Computed values

optB88-vdW gives Pb on the Ti site (PbTi) in Ti6O [C2/m, no. 12] (1 in 24) a DOS within ~0.4 eV of E_F of 1.001 states/eV per atom.
r2SCAN+rVV10 gives a neutral Sn-on-Ni antisite defect (SnNi) in Ni3Sn7 [Im-3m, no. 229] (40-atom cell) (remark: doubtful) a DOS within ~0.4 eV of E_F of 0.446 states/eV per atom.
r2SCAN predicts that CaMg3Mo4O16 [C2] has an average volume per atom of 11.4 Å^3/atom.
HISS predicts that Rb on the Ba site (RbBa) in BaSr3Pd [Pm-3m, no. 221] (1 in 8) has a DOS within ~0.4 eV of E_F of 0.731 states/eV per atom.
r2SCAN gives TiAl3Cu [Cm, no. 8] (remark: doubtful: it includes the strain energy of another functional's geometry) an E_f of -0.19 eV/atom.
TM predicts that HfAs [R3m, no. 160] has a DOS within ~0.4 eV of E_F of 0.287 states/eV per atom.
PBEsol predicts that Cl substituting for O (6-fold site) in Fr3MnO4 [Imm2] (1 in 16) has a cell spin magnetic moment of 9 Bohr magnetons and a largest atomic spin magnetic moment of 2.117 Bohr magnetons.
r2SCAN gives Nb2MoNi [P4/mmm, no. 123] a DOS within ~0.2 eV of E_F of 0.927 states/eV per atom and an average Fermi velocity of 3.288 10⁵ m/s.
r2SCAN+D4 predicts that Hg on the Cu site (HgCu) in CaCu2O4 [Pmna, no. 53] (1 in 8) has a cell spin magnetic moment of 1 Bohr magnetons and a largest atomic spin magnetic moment of 0.201 Bohr magnetons.
r2SCAN+D3(BJ) predicts that Na on the Ca site (NaCa) (6-fold site) in Ca2LaRuO6 [Pc, no. 7] (1 in 8) (remark: not the ground state; doubtful: it includes the strain energy of another functional's geometry) has an energy of substitution of 3.98 eV.
r2SCAN gives a neutral Ir-on-Ta antisite defect (IrTa) in ordered Ta0.5Nb2.5Ir [P-4m2, no. 115] (32-atom cell) a mean radial displacement of the defect's first coordination shell (positive outward) of -0.009 Å and a greatest distance moved by any host atom of 0.055 Å.
PBEsol predicts that the (100) surface of FeRh2Pt [I-4m2] (3.8 Å film) has a magnetic moment per atom of 0.99 μ_B/atom.
mBEEF predicts that Ba2Mg2ScBi4 [C2/m] has a calculated energy gap of 0.00 eV.
r2SCAN gives a neutral N vacancy in Sc3AlN2 [P63/mmc] (48-atom cell) a DOS within ~0.4 eV of E_F of 0.371 states/eV per atom.
PBEsol+SOC predicts that KGeVCl6 [P312, no. 149] has a largest atomic spin magnetic moment of 1.989 Bohr magnetons and a maximum on-site orbital magnetic moment (absolute value) of 0.056 Bohr magnetons.
TM predicts that titanium(IV) telluride (TiTe2) [P63mc, no. 186] (remark: doubtful: it includes the strain energy of another functional's geometry) has an E_f of -0.75 eV/atom. Measurements on TiTe2 (P-3m1) find a formation enthalpy of -50.9 kcal/mol.
PBEsol+DMFT gives a Fe substitutional (FeSn) in alpha-elemental tin (12.5% Fe) a largest lasting magnetic moment of any d shell in the paramagnetic regime of 2.670 Bohr magnetons and a max. instantaneous d moment of 2.817 Bohr magnetons.
HSE06+D3(BJ) gives a two-dimensional crystal of neptunium(III) iodide (NpI3) [Cmcm, no. 63] (1 layer) a valence band maximum below the vacuum level of 6.48 eV.
MACE-MPA-0 (machine-learned potential) gives ScNi2Pt3 [Cmmm, no. 65] an E_f of -0.51 eV/atom.
BEEF-vdW gives Fe3Co2 [I4/mmm] a magnetic moment per atom of 2.27 μ_B/atom.
PBEsol gives a neutral Co-on-Pt antisite in CoPtNi2Al4 [I4/mmm] (32-atom cell) a DOS within ~0.4 eV of E_F of 0.521 states/eV per atom, a spin polarization around the Fermi energy of -8.20 %, a cell spin magnetic moment of 3.389 Bohr magnetons and a largest atomic spin magnetic moment of 0.664 Bohr magnetons.
HSE06 gives Pd on the Zr site (PdZr) in rock-salt zirconium mononitride [Fm-3m, no. 225] (1 in 16) (remark: doubtful) an energy of substitution of 4.50 eV.
HSE06 gives Ba2YOsO6 [Fm-3m, no. 225] (remark: not the ground state; doubtful: it includes the strain energy of another functional's geometry) an E_f of -2.59 eV/atom.
PBEsol predicts that Fe on the Mo site (FeMo) in MoCo4Pt [F-43m, no. 216] (1 in 4) has a unit-cell edge length a of 6.549 Å, an average distance from the dopant site to its 16 nearest neighbors of 2.745 Å and a ΔV_atom/V_atom of 1.148 %.
N12 predicts that NaLiRu2O6 [C2] has an average volume per atom of 11.1 Å^3/atom.
HSE06+D3(BJ) gives F on the N site (FN) (6-fold site) in h-ditungsten trinitride (16.7% F) a DOS within ~0.4 eV of E_F of 0.327 states/eV per atom.
PET-OMAD-S (machine-learned potential) predicts that ordered Li3Ba2Ta0.5Nb0.5N4 [C2, no. 5] has a G_VRH of 34.35 GPa, an isotropic Young's modulus in the Voigt–Reuss–Hill (VRH) scheme of 87.53 GPa, a maximum zone-centre vibrational frequency of the computational cell of 816.9 cm-1, an enthalpy of mixing ΔH_mix from the C2/c end members Li3Ba2TaN4 and Li3Ba2NbN4 of -0.076 meV per atom, a Poisson's ratio ν_H in the Hill approximation of 0.274 and a polycrystalline longitudinal elastic wave velocity v_l of 4.529 km/s.
PBEsol gives ordered GaP0.125As0.875 [Cmm2, no. 35] a calculated max. energy gap near E_F of 0.579 eV and a calculated gap between the highest occupied and lowest unoccupied levels of 0.579 eV.
HSE06 predicts that the (100) surface of Nb2RhCo2 [P4/mbm] (6.7 Å film) has a calculated energy gap of 0.00 eV.
r2SCAN+SOC predicts that the (010) surface of Ag5Cu4 [Fmm2] (11.8 Å film) has a vacuum work function of 4.27 eV.
r2SCAN+D3(BJ) gives a (110)-oriented surface of strontium zirconium oxide (SrZrO3) [C2/c, no. 15] (11.1 Å film) a valence band maximum below the vacuum level of 4.90 eV.
PBEsol predicts that Ga substituting for Ge in Fe3Ge [Fm-3m] (1 in 8) has a DOS within ~0.4 eV of E_F of 0.908 states/eV per atom, a spin polarization around the Fermi energy of -1.49 %, a cell spin magnetic moment of 41.57 Bohr magnetons and a largest atomic spin magnetic moment of 2.549 Bohr magnetons.